Relaxed structures from a DFT study of Ni on Si's site at the C core of the 90° Shockley partial in SiC (F-43m)

They can include metastable forms and reference structures, such as a clean host or a free molecule. Learned potentials proposed many of the starting structures, and made any amorphous part.

The defect in the dipole's cell (C288NiSi287, charge +2), relaxed in r2SCAN:
576
Lattice="15.0888 -15.1411 0.0158 16.9147 15.1411 -0.0209 0 0 12.3218" pbc="T T T"
Si 17.456 -12.281 0.012
Si 13.835 -9.779 0.009
C 8.442 -7.888 0.013
C 13.823 -7.884 0.006
Si 15.609 -7.254 0.006
C 15.648 -5.362 0.006
C 20.933 -5.375 0.008
Si 22.705 -4.787 0.025
Si 6.602 -4.7 0.01
Si 17.436 -4.733 0.004
C 22.771 -2.892 0.028
C 27.853 -2.932 0.019
C 6.527 -2.805 0.006
C 12.194 -2.824 0.002
C 17.544 -2.842 0.001
Si 2.877 -2.198 0.011
Si 14.035 -2.2 0.003
C 2.622 -0.308 0.029
C 14.289 -0.314 0.005
Si 0.809 0.324 0.003
Si 6.046 0.369 0.024
C 27.252 2.148 0.001
C 16.274 2.212 -0.003
Si 23.51 2.734 0.049
Si 18.074 2.846 -0.007
Si 29.038 2.827 -0.008
Si 12.823 2.9 0
C 18.151 4.735 -0.001
C 23.55 4.671 0.01
C 12.864 4.763 0.006
Si 25.352 5.323 -0.002
Si 14.629 5.377 0.002
Si 19.946 5.358 0
C 9.339 7.243 -0.002
C 14.636 7.253 0.007
C 19.966 7.255 0
Si 11.105 7.848 0.02
Si 16.401 7.887 0
Si 21.754 7.887 0.002
C 11.083 9.713 0.048
C 16.365 9.774 -0.002
C 21.732 9.789 -0.005
Si 12.834 10.341 0.011
Si 18.129 10.409 -0.007
C 18.033 12.3 -0.013
Si 14.476 12.904 -0.012
Si 10.923 0.503 0.124
Si 24.545 -2.338 0.159
C 25.181 -0.553 0.725
Si 8.798 0.512 1.183
C 26.627 -0.517 1.371
C 13.048 -12.937 1.546
C 14.737 -10.406 1.548
C 20.03 -10.365 1.532
Si 16.505 -9.769 1.548
C 11.13 -7.888 1.546
C 16.492 -7.883 1.546
C 21.777 -7.88 1.54
Si 12.931 -7.254 1.548
Si 18.262 -7.249 1.545
C 12.968 -5.353 1.548
C 18.296 -5.367 1.544
C 7.551 -5.301 1.546
Si 20.07 -4.752 1.548
Si 9.368 -4.667 1.51
Si 14.775 -4.73 1.547
C 20.158 -2.866 1.54
C 14.881 -2.836 1.548
C 9.409 -2.734 1.454
Si 11.333 -2.159 1.528
Si 16.699 -2.204 1.54
C 22.192 -0.382 1.483
C 16.936 -0.317 1.526
Si 18.759 0.314 1.5
Si 30.174 0.312 1.518
C 3.26 2.23 1.534
C 13.642 2.221 1.541
C 18.954 2.201 1.527
C 8.446 2.32 1.47
Si 26.272 2.731 1.548
Si 20.782 2.809 1.533
Si 4.979 2.909 1.517
Si 15.423 2.852 1.54
Si 10.199 2.95 1.529
C 15.493 4.737 1.542
C 20.843 4.71 1.537
C 26.242 4.664 1.535
C 10.217 4.796 1.54
Si 6.695 5.405 1.51
Si 11.989 5.381 1.546
Si 17.272 5.37 1.539
C 22.668 7.246 1.541
C 17.29 7.26 1.54
Si 13.75 7.868 1.549
Si 19.07 7.892 1.538
C 19.041 9.788 1.536
Si 15.466 10.393 1.539
Si 20.821 10.429 1.534
C 15.374 12.28 1.529
Si 17.113 12.93 1.526
C 16.89 14.821 1.519
Si 14.813 -12.294 1.55
Si 11.132 -9.804 1.551
Si 23.546 -7.294 1.552
Si 7.546 -7.236 1.555
C 23.545 -5.444 1.561
Si 25.293 -4.846 1.626
C 3.826 -2.814 1.555
Si 26.995 -2.355 1.575
Si 21.933 -2.274 1.557
Si 5.61 -2.151 1.568
C 5.335 -0.26 1.612
C 11.736 -0.297 1.588
Si 3.474 0.347 1.564
Si 13.496 0.334 1.557
C 24.38 2.1 1.633
Si 22.65 5.322 1.56
C 11.989 7.243 1.558
C 13.718 9.744 1.554
C 25.276 -2.993 1.722
Si 23.929 0.236 1.884
C 9.089 -0.277 2.914
Si 8.596 -2.113 3.028
C 29.29 -0.338 3.024
Si 21.344 0.27 3.015
Si 27.427 0.263 2.991
Si 7.577 2.954 3.019
C 7.579 4.803 3.046
C 15.713 -12.926 3.09
Si 17.462 -12.282 3.093
C 12.05 -10.422 3.088
C 17.394 -10.401 3.087
Si 13.835 -9.781 3.087
Si 19.148 -9.757 3.082
C 8.442 -7.885 3.093
C 13.824 -7.886 3.086
C 19.133 -7.886 3.084
Si 15.609 -7.255 3.086
Si 20.895 -7.272 3.082
Si 10.238 -7.232 3.083
C 15.648 -5.365 3.085
C 20.907 -5.414 3.086
C 10.258 -5.303 3.072
Si 22.672 -4.846 3.095
Si 12.083 -4.706 3.087
Si 17.434 -4.735 3.084
Si 6.653 -4.644 3.092
C 22.683 -3.019 3.091
C 27.863 -2.914 3.118
C 12.164 -2.805 3.096
C 17.539 -2.846 3.08
C 6.648 -2.671 3.091
Si 2.869 -2.199 3.089
Si 14.025 -2.194 3.09
Si 19.329 -2.223 3.077
C 2.627 -0.307 3.089
C 14.29 -0.309 3.108
C 19.552 -0.334 3.054
Si 0.822 0.325 3.074
Si 16.103 0.326 3.084
Si 10.865 0.354 3.098
C 11.012 2.24 3.063
C 16.28 2.212 3.077
C 21.656 2.157 3.088
C 27.244 2.16 3.062
C 5.824 2.349 3.068
Si 18.08 2.844 3.072
Si 29.035 2.822 3.061
Si 12.789 2.858 3.077
C 12.845 4.736 3.084
C 18.156 4.736 3.076
C 23.546 4.678 3.117
Si 25.353 5.329 3.082
Si 9.342 5.403 3.076
Si 14.618 5.363 3.082
Si 19.952 5.361 3.078
C 14.63 7.243 3.087
C 9.338 7.254 3.084
C 19.976 7.266 3.076
Si 11.108 7.846 3.103
Si 16.397 7.882 3.081
Si 21.77 7.903 3.079
C 11.094 9.701 3.131
C 16.362 9.77 3.079
C 21.764 9.828 3.072
Si 12.835 10.349 3.102
Si 18.126 10.407 3.074
C 18.028 12.297 3.067
Si 14.477 12.914 3.066
Si 6 0.504 3.202
Si 23.528 2.758 3.174
Si 24.363 -2.35 3.275
C 23.848 -0.517 3.743
Si 8.116 0.518 4.268
C 22.313 -0.5 4.402
C 13.038 -12.938 4.625
Si 14.808 -12.298 4.629
C 14.734 -10.409 4.629
C 20.03 -10.362 4.631
Si 11.151 -9.779 4.628
Si 16.503 -9.772 4.628
C 11.141 -7.872 4.622
C 16.49 -7.886 4.627
C 21.779 -7.877 4.623
Si 18.259 -7.253 4.624
Si 23.547 -7.282 4.64
Si 7.544 -7.233 4.633
Si 12.937 -7.248 4.625
C 12.974 -5.351 4.622
C 18.29 -5.374 4.625
C 23.547 -5.426 4.647
C 7.551 -5.302 4.631
Si 20.062 -4.766 4.624
Si 9.366 -4.668 4.624
Si 14.778 -4.73 4.624
C 20.14 -2.89 4.621
C 3.811 -2.829 4.624
C 14.887 -2.839 4.624
C 9.403 -2.735 4.623
Si 21.909 -2.328 4.612
Si 26.968 -2.276 4.641
Si 5.581 -2.153 4.628
Si 16.701 -2.205 4.621
C 26.741 -0.383 4.561
C 16.938 -0.318 4.62
Si 3.419 0.342 4.645
Si 13.442 0.342 4.647
Si 18.743 0.318 4.6
Si 30.159 0.311 4.58
C 3.254 2.231 4.622
C 13.632 2.222 4.621
C 18.945 2.207 4.613
C 8.436 2.322 4.555
Si 15.421 2.848 4.617
Si 20.769 2.824 4.613
Si 26.34 2.812 4.632
Si 4.977 2.914 4.623
Si 10.193 2.909 4.599
C 15.491 4.734 4.621
C 20.837 4.723 4.62
C 26.279 4.713 4.617
C 10.214 4.77 4.611
Si 22.643 5.345 4.637
Si 6.697 5.405 4.597
Si 11.983 5.372 4.626
Si 17.272 5.367 4.617
C 11.987 7.237 4.639
C 17.289 7.257 4.619
C 22.664 7.26 4.623
Si 13.75 7.864 4.629
Si 19.069 7.888 4.617
C 13.721 9.738 4.633
C 19.038 9.783 4.613
Si 15.467 10.394 4.62
Si 20.816 10.421 4.612
C 15.376 12.285 4.61
Si 17.115 12.931 4.606
C 16.893 14.824 4.589
Si 25.304 -4.827 4.687
C 25.284 -2.974 4.745
Si 11.297 -2.159 4.652
C 5.18 -0.284 4.681
C 11.575 -0.271 4.694
C 24.557 2.143 4.726
Si 24.997 0.264 4.953
C 7.825 -0.286 5.982
Si 21.512 0.269 6.041
Si 8.323 -2.146 6.101
C 19.638 -0.335 6.102
C 29.361 -0.34 6.134
Si 27.57 0.267 6.092
C 21.685 2.164 6.128
C 5.872 2.259 6.147
Si 7.584 2.941 6.107
C 7.578 4.793 6.131
Si 14.477 12.907 6.149
C 15.708 -12.926 6.173
Si 17.456 -12.281 6.174
C 12.054 -10.414 6.17
C 17.395 -10.396 6.169
Si 13.837 -9.776 6.17
Si 19.146 -9.74 6.164
C 8.443 -7.879 6.174
C 13.825 -7.882 6.168
C 19.139 -7.867 6.165
Si 15.61 -7.253 6.167
Si 20.907 -7.252 6.163
Si 10.243 -7.24 6.163
C 15.648 -5.362 6.167
C 20.931 -5.378 6.168
C 10.273 -5.327 6.152
Si 22.702 -4.784 6.184
Si 6.602 -4.698 6.171
Si 12.093 -4.717 6.163
Si 17.435 -4.733 6.165
C 22.757 -2.895 6.186
C 27.852 -2.918 6.174
C 6.527 -2.804 6.167
C 12.195 -2.823 6.163
C 17.543 -2.843 6.162
Si 2.877 -2.198 6.174
Si 14.036 -2.199 6.165
Si 19.34 -2.219 6.153
C 2.621 -0.308 6.193
C 14.291 -0.314 6.167
Si 0.807 0.325 6.169
Si 16.096 0.325 6.154
Si 6.046 0.369 6.185
C 16.274 2.211 6.158
C 27.265 2.16 6.164
C 11.064 2.344 6.155
Si 18.075 2.845 6.151
Si 23.536 2.773 6.201
Si 29.044 2.833 6.155
Si 12.823 2.9 6.16
C 18.15 4.735 6.158
C 23.546 4.691 6.175
C 12.864 4.764 6.166
Si 25.351 5.336 6.158
Si 9.343 5.391 6.15
Si 14.629 5.377 6.163
Si 19.945 5.36 6.158
C 9.34 7.245 6.161
C 14.637 7.253 6.168
C 19.965 7.257 6.159
Si 11.106 7.851 6.182
Si 16.401 7.888 6.161
Si 21.754 7.892 6.16
C 11.085 9.715 6.21
C 16.365 9.775 6.16
C 21.732 9.792 6.154
Si 12.833 10.352 6.17
Si 18.129 10.409 6.155
C 18.033 12.3 6.15
Si 24.526 -2.321 6.332
Si 10.923 0.503 6.285
C 25.059 -0.496 6.768
Si 8.798 0.512 7.343
C 26.583 -0.495 7.483
C 9.409 -2.733 7.615
C 22.176 -0.371 7.65
C 8.446 2.32 7.631
C 13.048 -12.937 7.71
Si 14.813 -12.294 7.713
C 14.737 -10.406 7.71
C 20.031 -10.364 7.694
Si 11.132 -9.801 7.71
Si 16.505 -9.769 7.709
C 11.131 -7.886 7.707
C 16.493 -7.883 7.707
C 21.777 -7.877 7.701
Si 12.932 -7.253 7.709
Si 23.547 -7.289 7.713
Si 7.545 -7.23 7.716
Si 18.263 -7.248 7.706
C 12.969 -5.352 7.709
C 18.297 -5.365 7.706
C 23.546 -5.437 7.722
C 7.551 -5.297 7.707
Si 9.369 -4.665 7.671
Si 14.776 -4.73 7.708
Si 20.071 -4.749 7.707
C 20.157 -2.863 7.702
C 3.827 -2.813 7.717
C 14.883 -2.836 7.71
Si 21.928 -2.262 7.71
Si 26.975 -2.332 7.718
Si 5.61 -2.15 7.729
Si 11.334 -2.158 7.689
Si 16.702 -2.204 7.702
C 11.737 -0.297 7.75
C 16.942 -0.317 7.69
Si 3.474 0.348 7.726
Si 13.497 0.334 7.718
Si 18.768 0.315 7.66
Si 30.161 0.313 7.683
C 3.26 2.231 7.696
C 13.643 2.221 7.701
C 18.955 2.202 7.685
Si 26.266 2.739 7.702
Si 20.782 2.816 7.681
Si 4.979 2.91 7.678
Si 15.423 2.852 7.7
Si 10.2 2.95 7.689
C 15.493 4.736 7.702
C 20.841 4.717 7.694
C 26.242 4.67 7.694
C 10.218 4.796 7.701
Si 22.646 5.344 7.709
Si 6.696 5.407 7.671
Si 11.989 5.381 7.706
Si 17.273 5.37 7.699
C 11.989 7.242 7.718
C 17.29 7.26 7.701
C 22.665 7.261 7.702
Si 13.75 7.87 7.709
Si 19.07 7.892 7.699
C 13.717 9.747 7.712
C 19.042 9.788 7.697
Si 15.466 10.394 7.701
Si 20.821 10.43 7.695
C 15.372 12.281 7.692
Si 17.111 12.93 7.69
C 16.882 14.821 7.688
Si 25.297 -4.84 7.786
C 5.335 -0.26 7.774
C 24.374 2.131 7.79
C 25.273 -2.992 7.874
Si 23.922 0.277 7.994
C 9.088 -0.277 9.075
Si 27.351 0.262 9.133
C 12.046 -10.427 9.248
C 17.395 -10.399 9.249
Si 13.832 -9.783 9.248
Si 19.149 -9.755 9.243
C 13.824 -7.888 9.247
C 19.136 -7.882 9.245
Si 15.609 -7.255 9.247
Si 20.899 -7.266 9.243
Si 10.238 -7.233 9.244
C 15.649 -5.364 9.246
C 20.913 -5.403 9.247
C 10.258 -5.303 9.233
Si 12.083 -4.706 9.248
Si 17.436 -4.733 9.245
C 17.543 -2.844 9.243
Si 19.334 -2.22 9.24
Si 8.597 -2.113 9.189
C 19.564 -0.33 9.224
C 29.253 -0.341 9.193
Si 0.819 0.326 9.237
Si 16.105 0.326 9.245
Si 21.351 0.294 9.179
C 11.013 2.24 9.224
C 16.281 2.212 9.238
C 21.646 2.174 9.244
C 27.231 2.155 9.218
C 5.824 2.349 9.23
Si 18.081 2.844 9.231
Si 29.028 2.816 9.222
Si 12.79 2.858 9.238
Si 7.578 2.954 9.18
C 12.845 4.736 9.245
C 18.156 4.736 9.236
C 7.579 4.804 9.207
Si 25.349 5.33 9.239
Si 9.342 5.403 9.236
Si 14.619 5.363 9.243
Si 19.952 5.363 9.237
C 14.63 7.243 9.247
C 9.338 7.255 9.244
C 19.976 7.267 9.238
Si 16.397 7.882 9.242
Si 21.77 7.907 9.241
C 16.362 9.77 9.24
C 21.763 9.83 9.235
Si 18.126 10.406 9.236
C 18.028 12.297 9.229
Si 14.466 12.912 9.226
C 15.714 -12.925 9.252
Si 17.462 -12.281 9.254
C 8.442 -7.884 9.254
Si 22.679 -4.833 9.255
Si 6.653 -4.643 9.253
C 22.695 -2.988 9.253
C 27.851 -2.911 9.268
C 12.165 -2.805 9.257
C 6.648 -2.671 9.253
Si 2.869 -2.2 9.251
Si 14.026 -2.193 9.251
C 2.626 -0.307 9.251
C 14.291 -0.308 9.269
Si 10.866 0.354 9.258
Si 23.498 2.794 9.3
C 23.536 4.704 9.266
Si 11.109 7.844 9.263
C 11.093 9.697 9.29
Si 12.831 10.349 9.257
Si 24.39 -2.342 9.42
Si 6 0.505 9.362
C 23.82 -0.439 9.869
Si 8.117 0.518 10.43
C 22.351 -0.472 10.579
C 26.719 -0.421 10.745
Si 30.145 0.31 10.742
C 8.436 2.322 10.716
C 16.884 14.824 10.749
C 13.033 -12.94 10.785
Si 14.806 -12.299 10.79
C 14.733 -10.409 10.79
C 20.03 -10.362 10.792
Si 11.145 -9.789 10.788
Si 16.503 -9.771 10.789
C 11.137 -7.879 10.783
C 16.491 -7.885 10.788
C 21.778 -7.876 10.784
Si 12.935 -7.251 10.786
Si 18.261 -7.251 10.785
Si 23.546 -7.283 10.799
Si 7.544 -7.235 10.795
C 12.972 -5.353 10.783
C 18.295 -5.37 10.786
C 23.546 -5.426 10.806
C 7.551 -5.304 10.793
Si 20.068 -4.759 10.786
Si 25.303 -4.84 10.843
Si 9.366 -4.669 10.785
Si 14.777 -4.731 10.785
C 20.153 -2.88 10.785
C 3.811 -2.83 10.785
C 14.887 -2.84 10.785
C 9.403 -2.736 10.784
Si 21.926 -2.316 10.782
Si 26.971 -2.302 10.807
Si 5.581 -2.154 10.789
Si 11.297 -2.159 10.813
Si 16.701 -2.204 10.783
C 5.182 -0.284 10.841
C 16.939 -0.317 10.782
Si 3.421 0.342 10.805
Si 13.441 0.342 10.807
Si 18.742 0.319 10.765
C 3.255 2.231 10.783
C 13.633 2.222 10.782
C 18.943 2.207 10.775
C 24.501 2.183 10.82
Si 15.421 2.849 10.778
Si 20.762 2.828 10.774
Si 26.324 2.776 10.779
Si 4.977 2.914 10.784
Si 10.194 2.908 10.76
C 15.491 4.735 10.782
C 20.835 4.723 10.782
C 26.268 4.695 10.776
C 10.214 4.77 10.771
Si 22.641 5.344 10.796
Si 6.697 5.405 10.757
Si 11.984 5.371 10.787
Si 17.273 5.367 10.778
C 11.987 7.235 10.8
C 17.289 7.256 10.78
C 22.663 7.259 10.787
Si 13.75 7.863 10.789
Si 19.069 7.888 10.779
C 13.719 9.737 10.791
C 19.038 9.781 10.775
Si 15.465 10.393 10.779
Si 20.816 10.42 10.774
C 15.371 12.284 10.769
Si 17.111 12.931 10.766
C 25.282 -2.98 10.899
C 11.575 -0.271 10.854
Ni 24.902 0.293 11.231
C 7.825 -0.287 12.143
Si 21.502 0.27 12.221
C 15.708 -12.926 12.332
C 12.049 -10.419 12.331
C 17.395 -10.396 12.33
Si 19.147 -9.739 12.325
C 19.139 -7.866 12.326
Si 20.908 -7.251 12.325
Si 10.241 -7.245 12.324
C 10.272 -5.331 12.313
Si 12.092 -4.719 12.324
Si 19.342 -2.219 12.316
Si 8.323 -2.147 12.261
C 19.638 -0.335 12.265
C 29.351 -0.342 12.294
Si 16.092 0.325 12.314
Si 27.546 0.26 12.266
C 21.669 2.158 12.294
C 5.872 2.258 12.308
C 11.064 2.344 12.316
Si 7.584 2.941 12.268
C 7.577 4.792 12.292
Si 9.343 5.389 12.31
